{"compound": "trigonal VW2Se2S4", "space_group": "P3m1, #156", "method": "r²SCAN+U+rVV10 and HSE06", "highest polar LO phonon frequency [1/cm]": 434}
{"compound": "monoclinic InSiTe3", "space_group": "C2/m, #12", "system": "conduction electrons", "method": "r²SCAN+SOC", "remark": "The undoped crystal's own electrons and holes change the coefficient by 10 μV/K or more up to 10¹⁸ per cm³ at 600 K and up to 10¹⁹ at 900 K, and the second set's often at heavier doping and lower temperature too. Those values hang on the gap, and on giving electrons and holes the same relaxation time. r2SCAN usually makes a gap too narrow. HSE06 gives these bands a gap of 0.91 eV", "Seebeck coefficient (1e+18 cm⁻³ doping, 600 K) [uV/K]": -576, "Seebeck coefficient (1e+19 cm⁻³ doping, 600 K) [uV/K]": -406, "Seebeck coefficient (1e+20 cm⁻³ doping, 600 K) [uV/K]": -220, "Seebeck coefficient (1e+21 cm⁻³ doping, 600 K) [uV/K]": -82}
{"compound": "trigonal CsAu3S2", "space_group": "P-3m1, #164", "system": "valence-band holes", "method": "r²SCAN+SOC", "Seebeck coefficient (1e+18 cm⁻³ doping, 900 K) [uV/K]": 654, "Seebeck coefficient (1e+19 cm⁻³ doping, 900 K) [uV/K]": 456, "Seebeck coefficient (1e+20 cm⁻³ doping, 900 K) [uV/K]": 264, "Seebeck coefficient (1e+21 cm⁻³ doping, 900 K) [uV/K]": 106}
{"compound": "alpha-LiSiON", "method": "r²SCAN", "max. phonon frequency [1/cm]": 1111, "maximum longitudinal phonon frequency at the Gamma point [1/cm]": 1111, "first moment of the normalized phonon density of states [1/cm]": 531, "Debye temperature from the mean phonon frequency [K]": 1019, "largest phonon DOS gap [1/cm]": 110, "zero-point energy [meV per atom]": 98.8}
{"compound": "orthorhombic Sr2Fe3O3Se2", "space_group": "Pbam, #55", "system": "at a temperature of 300 K", "method": "r²SCAN", "median mean free path of heat carriers [nm]": 9.0, "median speed of heat-carrying phonons [km/s]": 2.4, "median relaxation time τ of the heat carriers [ps]": 3.6}
{"compound": "tetragonal BaSrTe2", "space_group": "P4/mmm, #123", "system": "at a temperature of 300 K", "method": "r²SCAN+rVV10", "upper cut-off frequency enclosing 50% of the integrated spectral thermal conductivity κ(ω) for 100 nm grains [1/cm]": 57, "upper cut-off frequency enclosing 90% of the integrated spectral thermal conductivity κ(ω) for 100 nm grains [1/cm]": 85}
{"compound": "triclinic Mn3Sb4(N2H4)2(OH)2S8", "space_group": "P-1, #2", "method": "r²SCAN+rVV10", "average on-site force constant of Mn [N/m]": 111, "average on-site force constant of Sb [N/m]": 148, "average on-site force constant of O [N/m]": 344, "average on-site force constant of N [N/m]": 746, "average on-site force constant of H [N/m]": 263, "average on-site force constant of S [N/m]": 104}
{"compound": "rhombohedral Rb6OBr4", "space_group": "R-3c, #167", "method": "r²SCAN+rVV10", "frequency-pressure slope of the highest phonon mode [cm-1/GPa]": 9.6, "Grueneisen coefficient of the highest-lying vibrational mode": 0.53, "minimum mode Grüneisen parameter for frequencies at or above 50 cm-1": 0.1, "bulk modulus B [GPa]": 15}
{"compound": "tetragonal MgCd2ZnSe4", "space_group": "I-4, #82", "system": "at a temperature of 300 K", "method": "r²SCAN+rVV10", "median mean free path of heat carriers [nm]": 140, "median speed of heat-carrying phonons [km/s]": 2.0, "median relaxation time τ of the heat carriers [ps]": 70}
{"compound": "monoclinic LiP", "space_group": "P2_1/c, #14", "method": "r²SCAN", "frequency of the strongest IR mode [1/cm]": 224, "integrated molar absorption coefficient of the strongest IR band [km/mol]": 172, "combined IR intensity of all vibrational modes [km/mol]": 815, "highest polar LO phonon frequency [1/cm]": 432}
{"compound": "orthorhombic Sr3GeS4", "space_group": "Pmn2_1, #31", "method": "r²SCAN+rVV10", "remark": "without LO-TO splitting", "top zone-centre optical mode [1/cm]": 271}
{"compound": "hexagonal Laves phase LuRe2", "method": "r²SCAN", "average on-site force constant of Lu [N/m]": 159, "average on-site force constant of Re [N/m]": 216}
{"compound": "orthorhombic MgHf2O5", "space_group": "Cmcm, #63", "system": "valence-band holes", "method": "r²SCAN+SOC", "Seebeck coefficient (1e+18 cm⁻³ doping, 600 K) [uV/K]": 720, "Seebeck coefficient (1e+19 cm⁻³ doping, 600 K) [uV/K]": 522, "Seebeck coefficient (1e+20 cm⁻³ doping, 600 K) [uV/K]": 325, "Seebeck coefficient (1e+21 cm⁻³ doping, 600 K) [uV/K]": 146}
{"compound": "SrCaF4", "space_group": "P4/mmm", "method": "r²SCAN", "rms displacement of Sr along c at 298 K [Å]": 0.079, "root-mean-square displacement of strontium perpendicular to the c axis at 298 K [Å]": 0.079, "rms displacement of Ca along c at 298 K [Å]": 0.083, "root-mean-square displacement of calcium perpendicular to the c axis at 298 K [Å]": 0.084, "rms displacement of F along c at 298 K [Å]": 0.097, "root-mean-square displacement of fluorine perpendicular to the c axis at 298 K [Å]": 0.100}
{"compound": "triclinic VCl3", "space_group": "P-1, #2", "system": "at a temperature of 300 K", "method": "r²SCAN+U+rVV10", "size of cubic forces relative to harmonic forces in per cent for classical thermal motion": 19, "percentage contribution of four-phonon processes to the scattering of heat-carrying phonons": 9, "percent of lattice heat conduction due to interband phonon tunneling": 4}
{"compound": "trigonal Pm2O3", "space_group": "P-3m1, #164", "system": "valence-band holes", "method": "HSE06", "peak τ-scaled power factor σS²/τ at 300 K [×10¹⁰ W/(m K² s)]": 21, "peak τ-scaled power factor σS²/τ at 600 K [×10¹⁰ W/(m K² s)]": 51, "peak τ-scaled power factor σS²/τ at 900 K [×10¹⁰ W/(m K² s)]": 69}